Computed values

DFT (r2SCAN) run on PdIn6Sn2 (space group Amm2) finished: 450 nm reflectance = 80 %, 550 nm reflectance = 81 %, 633 nm reflectance = 82 %, 650 nm reflectance = 82 %
DFT (r2SCAN) run on Y2CrPt3Ge4 (space group No. 115) finished: Cr spin moment magnitude (with SOC) = 3.03 Bohr magnetons